DFT results

Within DD-PBE0 on HSE06 geometries, Vac<sub>B</sub> in hexagonal BN (at the measured lattice, charge 0, spin 1/2, about C2v symmetry, nucleus: B with 3 N at 1.41 to 1.46 Å, 2.96 Å from the atom with the most spin, mean of 2 alike) (remark: may be spin-contaminated) is found to have an isotropic ¹¹B hyperfine coupling a of 8.11 MHz, an axial ¹¹B hyperfine coupling b (A∥ = a + 2b) of -6.36 MHz, a quadrupole coupling eQVzz/h of ¹¹B of 3.49 MHz and a net spin on the atom (in its Voronoi cell) of -0.006 electrons.